formula & space group & case & theory & remark & result \\
\hline
Pd20Te7 & R-3 & Pt substituting for Pd (site 3 of 4), 1 in 20 & GGA-PBEsol & - & DOS within ~0.4 eV of E$_{F}$ 0.443 states/eV per atom \\
Heusler AlPd$_{2}$Sc & - & Ga at the Al position, site fraction 1/8 & HSE & - & DOS within ~0.4 eV of E$_{F}$ 0.390 states/eV per atom \\
RhY$_{4}$ & No. 122 & Pd at the Rh position, site fraction 1/6 & HSE & doubtful & DOS within ~0.4 eV of E$_{F}$ 0.802 states/eV per atom; maximum local spin moment 0.088 μ_B \\
B27-TiB & - & - & N12 & - & DOS within ~0.4 eV of E$_{F}$ 0.571 states/eV per atom \\
AlCo$_{2}$Mo & No. 123 & neutral C in an interstitial position, cell size N$_{atoms}$ = 32 & r²SCAN & - & DOS within ~0.4 eV of E$_{F}$ 0.605 states/eV per atom \\
RhIrMo$_{2}$ & No. 25 & - & vdW-DF-C09 & - & DOS within ~0.4 eV of E$_{F}$ 0.768 states/eV per atom \\
Pt$_{4}$SSe$_{2}$Te$_{5}$ & No. 156 & - & DFT-LDA & - & DOS within ~0.4 eV of E$_{F}$ 0.371 states/eV per atom \\
SrRuGe3 & P63/mmc & (11-20) surface, 6.1 Å film & r²SCAN & - & DOS within ~0.4 eV of E$_{F}$ 0.364 states/eV per atom \\
RuTaSi & No. 11 & - & HSE & - & DOS within ~0.4 eV of E$_{F}$ 0.450 states/eV per atom \\
Ir$_{2}$Ti & No. 12 & Ag at the Ir position (next to 7 Ir and 5 Ti), site fraction 1/24 & GGA-PBEsol & - & DOS within ~0.4 eV of E$_{F}$ 0.619 states/eV per atom \\
Cr$_{2}$La$_{2}$C$_{3}$ & No. 12 & neutral H in an interstitial position, cell size N$_{atoms}$ = 28 & GGA-PBEsol & - & DOS within ~0.4 eV of E$_{F}$ 0.663 states/eV per atom \\
Al$_{3}$RhTa$_{2}$ & No. 194 & Sc at the Ta position, site fraction 1/12 & HSEsol & - & DOS within ~0.4 eV of E$_{F}$ 0.443 states/eV per atom \\